DFT results

Task: estimate the r2SCAN+rVV10 result for SiH3(NMe2) adsorbed on GaAs(100)-(2×2), ending in As-S pairs (coverage 0.78 per nm², intact).
Answer: shortest nonbonded distance from N of the adsorbed species to As of the substrate surface 2.89 Å and maximum adsorption-induced Si–N bond length change 0.020 Å